First-principles data

## Cd8S3Se5 in P2/m, #10
DFT-LDA results
average volume per atom: 20.9 A^3/atom

## AuLaO2 in R-3m, #166, under 10 GPa
PET-OMat-S (machine-learned potential) results
average volume per atom: 18.0 A^3/atom

## FeNbSe4 in P2/m, #10
rev-vdW-DF2 results
average volume per atom: 20.3 A^3/atom

## Ca2FeMoSi2 in P-4m2, #115
SevenNet-0 (machine-learned potential) results
average volume per atom: 20.6 A^3/atom

## FeB-type titanium monosilicide
PET-OMat-S (machine-learned potential) results
average volume per atom: 15.5 A^3/atom

## GeSi3 in Fmm2, #42
DFT (PBEsol) results
average volume per atom: 21.8 A^3/atom

## O2SnZn in P3m1, #156, under 12 GPa
DFT-LDA results
average volume per atom: 12.8 A^3/atom

## Sn2Si5Ge7 in Imm2, Imm2 order with 48% unlike pairs
PET-OMAD-S (machine-learned potential) results
average volume per atom: 23.0 A^3/atom

## InAu2PbSn2 in R3m
MACE-MPA-0 (machine-learned potential) results
average volume per atom: 26.6 A^3/atom

## As2Ge2Te5 in P-3m1, #164, (0001) in-plane biaxial strain of +3%
rev-vdW-DF2 results
average volume per atom: 28.4 A^3/atom

## TaNi3Cu3Ga in Pmmm, -0.8% uniaxial strain along [100]
DFT (PBEsol) results
average volume per atom: 12.0 A^3/atom

## CdIn2Se4 in I-42m, at 1.5 GPa
RPBE results
average volume per atom: 30.0 A^3/atom